First-principles data

| Crystal | Space group | Method | V/N [A^3/atom] |
|---|---|---|---|
| monoclinic Cu2La2Rh | #12 | r2SCAN meta-GGA | 23 |
| monoclinic Ac2PbS8Si2 | #9 | r2SCAN+rVV10 | 26 |
| triclinic C20H18O2 | #2 | r2SCAN+rVV10 | 9 |
| trigonal AuGa3Sc2 | #156 | r2SCAN meta-GGA | 18 |
| monoclinic C3Cr4Mn2Zn3 | #15 | r2SCAN meta-GGA | 12 |
| tetragonal AcGdO8V2 | #119 | r2SCAN meta-GGA | 15 |
| rhombohedral Ce3NpS8Tl4 | #166 | r2SCAN+rVV10 | 28 |
| SrPtAuGa2 | P4/nmm | r2SCAN meta-GGA | 21 |
| orthorhombic Bi4In2Sr3 | #58 | r2SCAN+rVV10 | 36 |
| C12H11F3N6 | P-1 | r2SCAN+rVV10 | 10 |
| tetragonal Ca3La4 | #139 | r2SCAN meta-GGA | 41 |
| orthorhombic Ag5SnZn2 | #71 | r2SCAN meta-GGA | 18 |